Simulation summary

orthorhombic FePt₅ [Cmmm]; DFT (PBEsol); electronic mean free path λ at T = 300 K weighted by contribution to the current 9.7 nm; current spin polarization (majority spin positive) 34 %
alpha-Fe2O3 [R-3c], at 600 K; r2SCAN+U; size of cubic forces relative to harmonic forces in per cent for classical thermal motion 21; Γ_4ph as a percentage of Γ_total for heat-carrying phonons 10; coherence contribution to lattice thermal conductivity in percent 11